DFT results

We ran HSE06 on r2SCAN geometries on an O atom (bonded to 3 In and 1 Ga; 3.34 Å from the defect) at an O vacancy (charge +2; the missing O was bonded to 3 In and 1 Ga; nearest metals Ga at 2.1 Å, In at 2.3 Å, In at 2.6 Å, In at 2.6 Å and Ga at 3.3 Å) in amorphous InGaZnO4 of low density (5.53 g/cm³) (remark: such values missed their lab check; a learned potential made the glass; includes a lasting rearrangement of the glass) and found that its NQCC C_Q for ¹⁷O is -2.26 MHz. We ran HSE06-D3(BJ)//r2SCAN+rVV10 on H2O adsorbed on a full inhibitor layer of 3-hexyne (bound by hexyne + H* → C6H11*; 2.8 per nm²) on Cu2O(100) with 5.6 bridging OH per nm² (a model of copper's native oxide) (1.43 nm² cell) (remark: r2SCAN+rVV10 missed its lab check on layers' densities and losses) and found that its molecular adsorption energy, E(surface + molecule) − E(surface) − E(molecule) is -0.49 eV.